Simulation summary

Formula	Case	Theory	Remark	Result
a 2-atom Pt cluster on bare Ge(100), with buckled dimers (p(2×2))	lowest form found, including any reaction with the surface	rev-vdW-DF2	the same calculation in r2SCAN+rVV10 missed its lab check; an atom lies within the surface; may include a change of the surface itself; it reacts with the surface, and a lower structure may well be missing	energy gain per atom on clustering of isolated adatoms (positive if clustering is favorable) 0.69 eV
supported In_4 cluster on bare θ-TaN(0001), Ta-terminated	most stable configuration found, no reaction with the surface	RPBE	the same calculation in r2SCAN+rVV10 missed its lab check; a larger cell may hold a lower, longer shape	energy gain per atom on clustering of isolated adatoms (positive if clustering is favorable) 0.22 eV; energy to remove one atom from the cluster as an isolated adatom 0.32 eV; binding energy per atom relative to free atoms (positive = bound) 2.87 eV; energy to split into supported clusters of 2 and 2 atoms 0.54 eV
In_6 cluster on the clean MgO(100) surface	most stable configuration found, no reaction with the surface	rev-vdW-DF2	the same calculation in r2SCAN+rVV10 missed its lab check	energy gain per atom on clustering of isolated adatoms (positive if clustering is favorable) 1.09 eV; energy to remove one atom from the cluster as an isolated adatom 1.50 eV; binding energy per atom relative to free atoms (positive = bound) 1.80 eV; energy to split into supported clusters of 4 and 2 atoms 1.12 eV; energy to split into supported clusters of 3 and 3 atoms 2.02 eV
Ir_6 cluster on the clean Ti-terminated TiN(111) surface	most stable configuration found, no reaction with the surface	DFT (PBEsol)	the same calculation in r2SCAN+rVV10 missed its lab check; includes a change of the slab's own moment; a larger cell may hold a lower, longer shape; the program warned about an electronic state; the slab's magnetism may be an artefact	energy gain per atom on clustering of isolated adatoms (positive if clustering is favorable) 0.05 eV; energy to remove one atom from the cluster as an isolated adatom 0.01 eV
3-atom Cu cluster on β-Si3N4(0001) with 6.0 Si-H and 6.0 NH per nm²	most stable configuration found, no reaction with the surface	DFT (PBEsol)	the same calculation in r2SCAN+rVV10 missed its lab check; rests on an intact structure that is metastable against reacting with the surface	energy gain per atom on clustering of isolated adatoms (positive if clustering is favorable) 1.05 eV; energy to remove one atom from the cluster as an isolated adatom 0.99 eV; excess energy per atom relative to the bulk metal 2.08 eV; binding energy per atom relative to free atoms (positive = bound) 1.99 eV
a 5-atom In cluster on Ru(0001), with a quarter layer of O in hcp hollows (2×2)	lowest form found, unreacted with the surface	r2SCAN+rVV10	this method missed its lab check; the slab's magnetism may be an artefact	energy gain per atom on clustering of isolated adatoms (positive if clustering is favorable) 0.09 eV; energy to remove one atom from the cluster as an isolated adatom 0.11 eV; binding energy per atom relative to free atoms (positive = bound) 3.23 eV; energy to split into supported clusters of 3 and 2 atoms -0.01 eV
a 2-atom Pt cluster on bare α-Al2O3(0001)	lowest form found, unreacted with the surface	rev-vdW-DF2	the same calculation in r2SCAN+rVV10 missed its lab check; the flat form isn't level	energy gain per atom on clustering of isolated adatoms (positive if clustering is favorable) 0.90 eV; energy to remove one atom from the cluster as an isolated adatom 1.81 eV; excess energy per atom relative to the bulk metal 2.57 eV
Co4 cluster on Ti(0001)	most stable configuration found, no reaction with the surface	DFT (PBEsol)	the same calculation in r2SCAN+rVV10 missed its lab check; includes a change of the slab's own moment; the program warned about an electronic state; the slab's magnetism may be an artefact; its magnetic state differs between methods	energy gain per atom on clustering of isolated adatoms (positive if clustering is favorable) 0.05 eV; energy to remove one atom from the cluster as an isolated adatom 0.11 eV
Ti_2 cluster on the clean RuO2(110) surface	energetically lowest form found, including reactive binding to the surface	RPBE	the same calculation in r2SCAN+rVV10 missed its lab check; it reacts with the surface, and a lower structure may well be missing; the slab's magnetism may be an artefact	energy gain per atom on clustering of isolated adatoms (positive if clustering is favorable) 0.61 eV; excess energy per atom relative to the bulk metal -3.38 eV; binding energy per atom relative to free atoms (positive = bound) 8.19 eV
2-atom Sb cluster supported on α-cristobalite SiO2(101) with a single-silanol density of 4.9 nm⁻²	most stable configuration found, no reaction with the surface	r2SCAN+rVV10	this method missed its lab check	energy gain per atom on clustering of isolated adatoms (positive if clustering is favorable) 1.41 eV; energy to remove one atom from the cluster as an isolated adatom 2.83 eV; binding energy per atom relative to free atoms (positive = bound) 1.61 eV
Ti_5 supported on non-terminated Si(100) with a p(2×2) buckled-dimer structure	most stable configuration found, no reaction with the surface	DFT (PBEsol)	the same calculation in r2SCAN+rVV10 missed its lab check; an atom lies within the surface; a larger cell may hold a lower, longer shape; rests on an intact structure that is metastable against reacting with the surface; the flat form isn't level	energy gain per atom on clustering of isolated adatoms (positive if clustering is favorable) -0.13 eV; excess energy per atom relative to the bulk metal -0.03 eV; binding energy per atom relative to free atoms (positive = bound) 5.85 eV; energy to split into supported clusters of 3 and 2 atoms 1.01 eV
a 2-atom Au cluster on a free monolayer of MoS2, with one top S in 16 missing	lowest form found, unreacted with the surface	DFT (PBEsol)	the same calculation in r2SCAN+rVV10 missed its lab check; each separated part has a vacancy of its own	energy gain per atom on clustering of isolated adatoms (positive if clustering is favorable) -0.38 eV; energy to remove one atom from the cluster as an isolated adatom -0.75 eV
Sn2 cluster on Mo(110)	most stable configuration found, no reaction with the surface	r2SCAN+rVV10	this method missed its lab check	energy gain per atom on clustering of isolated adatoms (positive if clustering is favorable) 0.10 eV; energy to remove one atom from the cluster as an isolated adatom 0.20 eV; binding energy per atom relative to free atoms (positive = bound) 4.75 eV
Ir_6 on clean rutile TiO2(110)	most stable configuration found, no reaction with the surface	HSE06+D3(BJ)//r2SCAN+rVV10	the same calculation in r2SCAN+rVV10 missed its lab check; the program warned about an electronic state; depends on the slab's thickness	energy gain per atom on clustering of isolated adatoms (positive if clustering is favorable) 2.15 eV; binding energy per atom relative to free atoms (positive = bound) 4.57 eV; energy to split into supported clusters of 4 and 2 atoms 2.39 eV
manganese cluster (n = 3) on a monolayer WSe2 support	most stable configuration found, no reaction with the surface	rev-vdW-DF2	the same calculation in r2SCAN+rVV10 missed its lab check; the heaped form may be barely stable, or a saddle	energy gain per atom on clustering of isolated adatoms (positive if clustering is favorable) 0.88 eV; energy to remove one atom from the cluster as an isolated adatom 1.66 eV; binding energy per atom relative to free atoms (positive = bound) 1.33 eV
Rh_3 on 2D hexagonal BN (monolayer)	most stable configuration found, no reaction with the surface	DFT (PBEsol)	the same calculation in r2SCAN+rVV10 missed its lab check	energy gain per atom on clustering of isolated adatoms (positive if clustering is favorable) 1.41 eV; energy to remove one atom from the cluster as an isolated adatom 2.31 eV; excess energy per atom relative to the bulk metal 3.57 eV; binding energy per atom relative to free atoms (positive = bound) 3.10 eV
Co3 cluster on Cu(111)	most stable configuration found, no reaction with the surface	r2SCAN+rVV10	this method missed its lab check	energy gain per atom on clustering of isolated adatoms (positive if clustering is favorable) 0.36 eV; energy to remove one atom from the cluster as an isolated adatom 0.72 eV; binding energy per atom relative to free atoms (positive = bound) 3.50 eV
Pt_5 cluster on the clean GaN(10-10) surface	most stable configuration found, no reaction with the surface	rev-vdW-DF2	the same calculation in r2SCAN+rVV10 missed its lab check; a larger cell may hold a lower, longer shape	energy gain per atom on clustering of isolated adatoms (positive if clustering is favorable) 0.77 eV; energy to remove one atom from the cluster as an isolated adatom 1.17 eV; excess energy per atom relative to the bulk metal 1.10 eV; energy to split into supported clusters of 3 and 2 atoms 1.97 eV
4-atom Cu cluster on bare hexagonal La2O3(0001)	most stable configuration found, no reaction with the surface	rev-vdW-DF2	the same calculation in r2SCAN+rVV10 missed its lab check	energy gain per atom on clustering of isolated adatoms (positive if clustering is favorable) 1.18 eV; energy to remove one atom from the cluster as an isolated adatom 1.81 eV; excess energy per atom relative to the bulk metal 1.34 eV; binding energy per atom relative to free atoms (positive = bound) 2.26 eV; energy to split into supported clusters of 2 and 2 atoms 1.28 eV
a 3-atom Re cluster on graphene	lowest form found, unreacted with the surface	rev-vdW-DF2	the same calculation in r2SCAN+rVV10 missed its lab check	energy gain per atom on clustering of isolated adatoms (positive if clustering is favorable) 3.24 eV; energy to remove one atom from the cluster as an isolated adatom 4.32 eV; excess energy per atom relative to the bulk metal 4.64 eV; binding energy per atom relative to free atoms (positive = bound) 3.44 eV
a 5-atom Ti cluster on Ta(110)	lowest form found, unreacted with the surface	DFT (PBEsol)	the same calculation in r2SCAN+rVV10 missed its lab check	energy gain per atom on clustering of isolated adatoms (positive if clustering is favorable) 0.45 eV; energy to remove one atom from the cluster as an isolated adatom 0.58 eV; excess energy per atom relative to the bulk metal 0.04 eV; binding energy per atom relative to free atoms (positive = bound) 5.78 eV; energy to split into supported clusters of 3 and 2 atoms 0.80 eV
a 6-atom Rh cluster on bare ZrN(100)	lowest form found, unreacted with the surface	r2SCAN+rVV10	this method missed its lab check	energy gain per atom on clustering of isolated adatoms (positive if clustering is favorable) 0.51 eV; energy to remove one atom from the cluster as an isolated adatom 0.36 eV; excess energy per atom relative to the bulk metal 0.72 eV; binding energy per atom relative to free atoms (positive = bound) 5.07 eV; energy to split into supported clusters of 4 and 2 atoms 0.91 eV; energy to split into supported clusters of 3 and 3 atoms 0.94 eV
a 6-atom Cu cluster on Pt(111)	lowest form found, unreacted with the surface	DFT (PBEsol)	the same calculation in r2SCAN+rVV10 missed its lab check	energy gain per atom on clustering of isolated adatoms (positive if clustering is favorable) 0.29 eV; energy to remove one atom from the cluster as an isolated adatom 0.41 eV; excess energy per atom relative to the bulk metal 0.19 eV; binding energy per atom relative to free atoms (positive = bound) 3.88 eV; energy to split into supported clusters of 4 and 2 atoms 0.70 eV; energy to split into supported clusters of 3 and 3 atoms 0.62 eV
W cluster with 4 atoms on W(110)	most stable configuration found, no reaction with the surface	DFT (PBEsol)	the same calculation in r2SCAN+rVV10 missed its lab check	energy gain per atom on clustering of isolated adatoms (positive if clustering is favorable) 0.50 eV; energy to remove one atom from the cluster as an isolated adatom 1.11 eV; excess energy per atom relative to the bulk metal 1.01 eV; binding energy per atom relative to free atoms (positive = bound) 8.13 eV; energy to split into supported clusters of 2 and 2 atoms 1.31 eV
Al_5 cluster on the clean GaAs(110) surface	most stable configuration found, no reaction with the surface	DFT (PBEsol)	the same calculation in r2SCAN+rVV10 missed its lab check; the flat form isn't level	energy gain per atom on clustering of isolated adatoms (positive if clustering is favorable) 0.56 eV; excess energy per atom relative to the bulk metal 0.73 eV; binding energy per atom relative to free atoms (positive = bound) 3.08 eV; energy to split into supported clusters of 3 and 2 atoms 1.21 eV
a 4-atom Au cluster on bare tetragonal W2N(001), of the β-Mo2N type	lowest form found, unreacted with the surface	DFT (PBEsol)	the same calculation in r2SCAN+rVV10 missed its lab check; the surface is metastable, as it has a lower form	energy gain per atom on clustering of isolated adatoms (positive if clustering is favorable) -0.11 eV; energy to remove one atom from the cluster as an isolated adatom 0.13 eV; excess energy per atom relative to the bulk metal -0.35 eV; binding energy per atom relative to free atoms (positive = bound) 4.09 eV; energy to split into supported clusters of 2 and 2 atoms 2.09 eV
Cu2 cluster on Rh(111)	most stable configuration found, no reaction with the surface	r2SCAN+rVV10	this method missed its lab check; the slab's magnetism may be an artefact	energy gain per atom on clustering of isolated adatoms (positive if clustering is favorable) 0.14 eV; energy to remove one atom from the cluster as an isolated adatom 0.27 eV; excess energy per atom relative to the bulk metal 0.55 eV; binding energy per atom relative to free atoms (positive = bound) 3.58 eV
4-atom Rh nanocluster on the clean (10-10) face of wurtzite-type ZnO	most stable configuration found, no reaction with the surface	r2SCAN+rVV10	this method missed its lab check; its magnetic state differs between methods	energy gain per atom on clustering of isolated adatoms (positive if clustering is favorable) 1.27 eV; energy to remove one atom from the cluster as an isolated adatom 1.58 eV; excess energy per atom relative to the bulk metal 2.17 eV; binding energy per atom relative to free atoms (positive = bound) 3.61 eV
Ti_2 cluster on the clean TaC(100) surface	most stable configuration found, no reaction with the surface	RPBE	the same calculation in r2SCAN+rVV10 missed its lab check	energy gain per atom on clustering of isolated adatoms (positive if clustering is favorable) 0.50 eV; energy to remove one atom from the cluster as an isolated adatom 1.01 eV; excess energy per atom relative to the bulk metal 0.96 eV; binding energy per atom relative to free atoms (positive = bound) 3.85 eV
Cu_3 cluster on the clean InP(110) surface	most stable configuration found, no reaction with the surface	rev-vdW-DF2	the same calculation in r2SCAN+rVV10 missed its lab check; an atom lies within the surface; may include a change of the surface itself; includes the cost of raising sunken adatoms to the surface; rests on an intact structure that is metastable against reacting with the surface; a cluster reacted with the surface in this method; the flat form isn't level	energy gain per atom on clustering of isolated adatoms (positive if clustering is favorable) 0.47 eV; energy to remove one atom from the cluster as an isolated adatom 0.36 eV